First-principles data

Task: estimate the LAK ΔSCF on r²SCAN geometries result for a Ti atom (bonded to 5 N at 2.03 to 2.13 Å and 1 O at 2.14 Å; bonded to the added O; 2.2 Å into the electrode from the electrode's outer plane) at interstitial O (2.3 Å into the electrode from the electrode's outer plane) in a stack of monoclinic HfO2(010) sandwiched between TiN(001) electrodes with an excess of 3.7 O atoms/nm² (remark: atoms' shifts narrowly missed their lab check; one small model of the interface; includes a wider rearrangement of the stack; atoms move off their sites).
Answer: defect-induced shift in the Ti 2p binding energy of the same atom 0.12 eV

Task: estimate the r²SCAN ΔSCF result for Ti-site Sc in anatase O2Ti (charge -1, atom: Ti with 6 O at 1.91 to 2.01 Å, 3.1 Å from the defect) (remark: such values missed their lab check, which had only other elements).
Answer: Ti 2p core-electron binding energy shift (ΔCEBE) relative to the pristine lattice -0.14 eV, initial-state contribution to the Ti 2p core-level shift relative to the perfect crystal -0.19 eV and final-state term of the Ti 2p CLS (referenced to the defect-free bulk) 0.05 eV